Simulation summary

GGA-PBEsol gives rhombohedral antimony (11-20) (17.3 Å film) a specific surface energy of 0.54 J/m^2.

GGA-PBEsol gives ordered Zr0.5Ti0.5Si2 (010) (space group Amm2) (3.6 Å film) a specific surface energy of 2.24 J/m^2.